Computed values

compound	symmetry	functional	result
Y6CrSb2	P-62m	r²SCAN with spin–orbit coupling	chromium orbital moment m_orb for S ∥ c -0.022 Bohr magnetons; local orbital moment on Cr for spin quantisation along the a axis -0.027 Bohr magnetons
ScBC	P63/mmc	r2SCAN meta-GGA	E_form -0.66 eV per atom